Relaxed structures from a DFT study of the gas-phase oxidative addition MoI4 + HI → MoHI5

They can include metastable forms and fragments. Learned potentials proposed many of the starting structures.

A free molecule (1 H, 5 I and 1 Mo atoms, singlet), relaxed in ωB97X-D3(BJ):
7
pbc="F F F"
Mo 0.172 0.13 0.011
H -1.328 -0.33 0.441
I 2.553 -0.462 0.804
I -0.583 1.811 1.709
I -1.668 -0.364 -1.85
I 1.152 1.6 -1.867
I -0.298 -2.384 0.753
